compound & symmetry & system & theory & remark & result \\
\hline
triclinic copper(II) tungstate & - & +3% strain along [001], no Poisson relaxation & r2SCAN meta-GGA & - & mean NN distance 1.860 Å; d_min(Cu–first shell) 1.916 Å; longest Cu bond length in the first coordination shell 2.045 Å \\
Ir3Co intermetallic & Imm2 & ++− spin pattern & DFT (PBEsol) & - & mean NN distance 2.634 Å \\
cobalt hafnium zirconium silicide Co6HfZr2Si6 & C2/m & applied [010]–[001] shear of +5.4% & r2SCAN meta-GGA & - & mean NN distance 2.336 Å; d_min(Si–first shell) 2.215 Å; longest Si bond length in the first coordination shell 2.354 Å \\
indium copper aluminum oxide InCuAl2O4 & P-6m2 & -2.25% strain along [11-20], no Poisson relaxation & DFT (PBEsol) & - & mean NN distance 1.926 Å; d_min(Al–first shell) 1.898 Å; longest Al bond length in the first coordination shell 1.927 Å \\
pentavanadium octasulfide (V5S8) & C2/m & +1.5% equibiaxial strain in (100), other strain components zero & r2SCAN meta-GGA & - & mean NN distance 2.376 Å; d_min(S–first shell) 2.296 Å; longest S bond length in the first coordination shell 2.525 Å \\
cesium lead fluoride Cs2PbF6 & Fm-3m & cell parameters taken from Cs2SnF6 & r2SCAN meta-GGA & - & mean NN distance 2.334 Å; mean distance d_avg of the 6 nearest atoms from the Pb site 2.073 Å \\
Cu2MgSnSTe3 & Cm & cell parameters taken from Cu2CdSnSTe3 & r2SCAN meta-GGA & - & mean NN distance 2.470 Å; mean distance d_avg of the 4 nearest atoms from the Mg site 2.732 Å \\
CrMn2Pt intermetallic & Fm-3m & cell parameters taken from CrMn2Co & r2SCAN meta-GGA & doubtful & mean NN distance 2.547 Å; mean distance d_avg of the 8 nearest atoms from the Pt site 2.547 Å \\
manganese zinc gallium oxide MnZnGa4O8 & F-43m & +2% equibiaxial strain in (111), other strain components zero & r2SCAN meta-GGA & - & mean NN distance 2.017 Å; d_min(Zn–first shell) 2.006 Å; longest Zn bond length in the first coordination shell 2.031 Å \\
Sc7Pd2Te2 & Imm2 & on the lattice of Sc7Ni2Te2 & DFT (PBEsol) & - & mean NN distance 2.713 Å; mean distance d_avg of the 7 nearest atoms from the Pd site 2.702 Å \\
cadmium nitride (Cd3N2) & C2/m & cell parameters taken from Ca3N2 & r2SCAN meta-GGA & - & mean NN distance 2.261 Å; average distance from the Cd site to its first coordination shell 2.557 Å \\
Ba4Ga6O12S & I-43m & on the lattice of Sr4Ga6O12S & r2SCAN meta-GGA & - & mean NN distance 1.997 Å; mean distance d_avg of the 3 nearest atoms from the Ba site 2.579 Å \\